First-principles data

| Formula | Symmetry | System | Theory | Remark | Result |
|---|---|---|---|---|---|
| ZrTeS₄ | P2/m | atomically thin sheet, 2L | LDA | - | cleavage energy 0.26 J/m² |
| ordered Hf₀.₅Zr₀.₅S₀.₅Se₁.₅ | Cm | atomically thin sheet, 1L | r²SCAN+D3(BJ) | - | formation energy -1.56 eV per atom |
| (101̄0) Nb₆FeAs₂ surface | P6̄2m | slab thickness = 12.2 Å | r²SCAN+rVV10 | - | density of states within about 0.2 eV of the Fermi level 0.707 states/eV per atom |
| V3Mo5N8 | P-3m1 | - | HSE06 | - | density of states within about 0.4 eV of the Fermi level 0.383 states/eV per atom |
| ordered In₀.₆Al₀.₄P | Cm | - | PET-MAD-S 1.6 (machine-learned potential) | - | elastic Debye temperature 351.8 K |
| Li3NbO4 | I-43m | Sc substituting for Nb, 1 in 4 | v2-sregTM | - | net spin moment of the cell 1.995 μB; largest spin moment on one atom 0.462 μB |
| CaNbRh₂ | - | slab cut parallel to the (110) plane, thickness t ≈ 9 Å (ordered-cell indices), Sr substitution at the outermost Ca sites | v2-sregTM | - | density of states within about 0.2 eV of the Fermi level 0.790 states/eV per atom |
| Ga₅Al₂As₇ | I4̄m2 | neutral Al vacancy (V_Al), 28-site supercell, all Δμ = 0 relative to the elemental phases | HSE06 | doubtful: it includes the strain energy of another functional's geometry | formation energy 4.64 eV |
| ordered InSbS₁.₅Te₁.₅ | Pm | - | HSE06+D3(BJ) | - | density of states within about 0.2 eV of the Fermi level 0.130 states/eV per atom |
| (001) Y₂Pt₆Al surface | C2/m | slab thickness = 6.0 Å | optB88-vdW | - | density of states within about 0.2 eV of the Fermi level 0.584 states/eV per atom |
| chalcopyrite copper aluminum diselenide | - | Ag replacing Al (Ag_Al), 1 out of 8 | PBEsol | doubtful | net spin moment of the cell 0.493 μB; largest spin moment on one atom 0.028 μB |
| Sn2SbAsSTe4 | C2/m | - | r²SCAN+rVV10 | doubtful: it includes the strain energy of another functional's geometry | formation energy -0.18 eV per atom |
| HfTaNiSi2 | C2/m | (010) surface, 7.6 Å film | HSE06 | - | work function 4.42 eV |
| Ag₄InBi | F4̄3m | Al replacing In (Al_In), 1 out of 4 | r²SCAN | - | lattice constant a 7.942 Å; mean distance from the doped site to its 16 nearest neighbours 3.276 Å; change in volume per atom -0.504 % |
| Cu₃AgSb₄ | Cm | - | PET-OMat-S (machine-learned potential) | - | volume 20.2 Å³ per atom |
| (010) PtPdTe₂Se₂ surface | P2₁/c | slab thickness = 16.3 Å | PBEsol | - | work function 4.88 eV |
| Mg₉InSn₂ | P4/mmm | neutral antisite In on the Sn sublattice (In_Sn), 24-site supercell, all Δμ = 0 relative to the elemental phases | AM05 | doubtful: it includes the strain energy of another functional's geometry | formation energy 0.28 eV |
| (001) CsF₂ surface | I4/mmm | slab thickness = 17.8 Å | HSE06 | - | density of states within about 0.2 eV of the Fermi level 0.422 states/eV per atom |
| nickel germanide | P4/nmm | Pt replacing Ni (Pt_Ni), 1 out of 16 | rVV10 | - | density of states within about 0.4 eV of the Fermi level 0.345 states/eV per atom |
| (112̄0) FrLuS₂ surface | R3̄m | slab thickness = 6.0 Å | PET-MAD-S 1.6 (machine-learned potential) | - | surface energy 0.61 J/m² |
| CaCuPtO₄ | Imma | Ag replacing Cu (Ag_Cu), 1 out of 4 | r²SCAN | doubtful: the moment doesn't fit the electron count, so bands are partly filled on this k-mesh | reflectance at 589 nm 20.59 %; refractive index at 589 nm 2.614; extinction coefficient at 589 nm 0.325; refractive index at 193 nm 2.203; extinction coefficient at 193 nm 1.264 |
| Sr₃Sn₂O₇ | Cmcm | Ba replacing Sr (Ba_Sr) (5-fold site), 1 out of 12 | HISS | - | computed widest gap near the Fermi level 5.005 eV; computed gap between filled and empty levels 5.005 eV |
| Y4Zn3Sn | R-3m | (10-10) surface, 4.4 Å film | HSEsol | - | density of states within about 0.2 eV of the Fermi level 0.671 states/eV per atom |
| ScInTe₃ | Cmc2₁ | - | rVV10 | - | mean electron effective mass 0.43 electron masses |
| Sr3Fe2GaO9 | P-3m1 | V substituting for Fe, 1 in 6 | r²SCAN | - | substitution energy -4.81 eV |
| MgO₈Cl₂ | P2₁/c | neutral O vacancy (V_O) (site 4 of 4), 44-site supercell, all Δμ = 0 relative to the elemental phases | r²SCAN | - | formation energy 0.95 eV |
| Ti₃Sn | I4/mmm | - | HSE06 | - | density of states within about 0.2 eV of the Fermi level 0.767 states/eV per atom; mean Fermi velocity 3.020 10⁵ m/s |
| (112̄0) BaZn surface | P6₃/mmc | slab thickness = 11.5 Å | r²SCAN | - | computed band gap 0.00 eV |
| CaGa4 | I4/mmm | (100) surface, 10.8 Å film | r²SCAN+D3(BJ)-ATM | doubtful: it includes the strain energy of another functional's geometry | surface energy 0.87 J/m² |
| BaBrI | P6̄2m | - | PET-OMat-S+D3(BJ) (machine-learned potential) | - | formation energy -2.38 eV per atom |
| MoPtNi₄ | F4̄3m | neutral Ni vacancy (V_Ni), 24 atoms per supercell | r²SCAN+rVV10 | - | density of states within about 0.4 eV of the Fermi level 0.942 states/eV per atom |
| (112̄0) SrAg₂Zn surface | R3m | slab thickness = 4.5 Å | PBEsol | - | work function 3.58 eV |